Calculated properties

## LuHfRh2 (Fm-3m)
DFT-r2SCAN results
total magnetic moment per atom: 0.00 Bohr magnetons per atom

## Cs2OsO4 (I-42d)
DFT-r2SCAN results
ion-clamped dielectric constant: 2.56
frequency of the lowest-lying optic mode at the zone centre: 36 cm^-1
max. Gamma-point phonon frequency (incl. LO/TO splitting): 885 cm^-1